DFT results

compound & method & energy change from the start [eV] \\
\hline
MgO: MgO with 1 C and 2 H added, and 1 Mg removed, in charge state +2, structure d99240 & PBEsol & -0.30 \\
Si: silicon with 1 Cu, 1 Si and 2 H added, in charge state +1, structure 04d5fa & PBEsol & -0.38 \\
Al2O3: α-Al2O3 with 1 Hf and 1 Mg added, and 3 Al removed, in charge state −1, structure 9ce8c7 & PBEsol & -0.49 \\
HfO2: polar orthorhombic HfO2 with 1 La and 2 O added, and 1 Hf removed, in charge state −1, structure 8d8595 & PBEsol & 0.47 \\
SiO2: α-quartz with 1 F, 1 N and 3 H added, in charge state −1, structure bd85aa & PBEsol & 0.26 \\
GaN: GaN with 3 Be and 2 H added, and 3 Ga removed, in charge state −1, structure 4c6161 & r²SCAN & -1.58 \\
Ru: the Ru(0001) surface with 1 C, 2 N and 2 H added, structure c755e9 & PBEsol & -3.94 \\
In2O3: In2O3 with 1 N, 2 O and 1 H added, structure 1d8486 & PBEsol & -0.13 \\